At the G₀W₀@r2SCAN, with spin-orbit coupling where it matters, averaged at 300 K, over all directions level, MgZn4Te5 (space group P3m1) shows a ⟨mh*⟩ (G₀W₀) of 0.58 m₀.